At the r2SCAN with half a core hole level, an O atom (neighbours Ga at 1.87 Å (which has 4 O), Ga at 1.91 Å (5 O), Zn at 2.15 Å (4 O), Zn at 2.24 Å (3 O); 3.17 Å from the defect) at an O vacancy (charge 0; the missing O was bonded to 1 Ga and 3 Zn; nearest metals Ga at 1.6 Å, Zn at 1.8 Å, Zn at 1.8 Å, Zn at 3.1 Å and Ga at 3.4 Å) in amorphous InGaZnO4 quenched at 3 K/ps (1 eV broadening, energies calibrated against the measured ZnO peak) (remark: such values missed their lab check; a learned potential made the glass) shows an O K-edge XANES onset energy at σ = 0.25 Mb of 532.88 eV, an intensity-weighted mean energy of the O K-edge absorption (528–548 eV) of 538.71 eV, a position of the 1st of 3 absorption peaks at the O K edge of 535.6 eV, an E_peak (O K-edge XAS, 2nd of 3 peaks) of 537.5 eV and an O K-edge absorption peak energy (3rd of 3 peaks) of 543.6 eV.